Calculated properties

crystal & space group & case & functional & E_surf [J/m2] \\
\hline
AlVO3 & R-3 & (-111) surface & r2SCAN+U+rVV10 & 1.76 \\
OSc3Zr(1 1 1) surface & P4/mmm, #123 & - & r2SCAN+rVV10 & 1.43 \\
CuInMg2S4(1 1 0) surface & I-42m, #121 & - & r2SCAN & 0.61 \\
Sr3CaHf4O12 & P4/mmm & (100) surface & r2SCAN & 1.17 \\
Ga16Pd7Sc6(1 0 0) surface & Fm-3m, #225 & - & r2SCAN & 1.19 \\
CdK6Te4(11-20) surface & P63mc, #186 & - & r2SCAN & 0.24 \\
barium squarate (BaC4O4) & I4/mcm, #140 & (1 0 0) surface plane & r2SCAN & 0.33 \\
Cu2Ga2TeSe3 & C2 & (20-1) surface & r2SCAN & 0.42 \\